First-principles data

Ti4NiC2 (space group Cmcm) / DFT (r2SCAN) / density 5.26 g/cm³ / energy above competing phases 39 meV/atom / cohesive energy 6.24 eV/atom / states at Fermi level 0.48 per eV per atom
copper cadmium zinc selenide CuCd<sub>3</sub>Zn<sub>12</sub>Se<sub>16</sub> (space group I-43m) / DFT (r2SCAN) / density 5.38 g/cm³ / energy above competing phases 28 meV/atom / cohesive energy 2.80 eV/atom / states at Fermi level 0.28 per eV per atom